Calculated properties

* Ti4Fe5Ga (P4/mmm): r²SCAN+rVV10 (remark: doubtful: it includes the strain energy of another functional's geometry) ΔHf -0.2 eV per atom
* MgZn3Ge2O8 (R-3m): GAM (remark: doubtful: it includes the strain energy of another functional's geometry) ΔHf -1.5 eV per atom
* La6CO5 (#12): r²SCAN ΔHf -2.6 eV per atom
* ordered Cd0.5Zn0.5O (#36): WC (remark: doubtful: it includes the strain energy of another functional's geometry) ΔHf -1.3 eV per atom
* BaCu2Si (#194): SG4 (remark: doubtful: it includes the strain energy of another functional's geometry) ΔHf -0.3 eV per atom
* Zr3SeS (#63): r²SCAN ΔHf -1.3 eV per atom
* ordered HfTa3Si0.5Ge1.5 (#5): PBEsol ΔHf -0.5 eV per atom
* Zr2TiN3 (#190): MACE-MPA-0 (machine-learned potential) ΔHf -1.4 eV per atom
* Hf2ZrS2Se4 (#12): rVV10 ΔHf -1.4 eV per atom
* Sr2Ni3 (#64): HSE06 (remark: doubtful: it includes the strain energy of another functional's geometry) ΔHf 0.1 eV per atom
* ordered In0.4Ga0.6P0.4Sb0.6 (#8): vdW-DF3-opt1 (remark: doubtful: it includes the strain energy of another functional's geometry) ΔHf -0.1 eV per atom
* InBSb2 (P3m1): MACE-MPA-0 (machine-learned potential) ΔHf 0.4 eV per atom
* W2O3I4 (#12), two-dimensional crystal, layer count 1: PBEsol (remark: doubtful: it includes the strain energy of another functional's geometry) ΔHf -1.3 eV per atom
* Ta2WPt (#40): BEEF-vdW ΔHf -0.2 eV per atom
* Hf2Zr4CoIn2 (#38): BEEF-vdW ΔHf -0.2 eV per atom
* HfZrCoSi2 (I-4m2): PBEsol ΔHf -0.5 eV per atom